the monoclinic CuAl(110) surface in No. 12 (outer planes as cut: Cu/Cu/Al/Cu at depths of 0.0/0.4/0.6/1.0 Å, axes: 12.1 × 4.1 × 6.9 Å) was studied in r2SCAN+rVV10//rev-vdW-DF2 (remark: not checked against measurements), where its E_vac − E_F equals 4.51 eV. Within LDA on rescaled PBEsol geometries, the (553) face of cubic titanium mononitride (TiN) in No. 225 (N-terminated (111) vicinal, no reconstruction, lowest-energy step termination at mid-range μ in PBEsol, lowest CN = 3 (N), N step excess of −0.67 atoms per period over bulk and terrace contributions) (remark: not checked against measurements) is found to have an E_vac − E_F of 5.61 eV. As measured, TiN (Fm-3m) has a work function of 3.74 eV.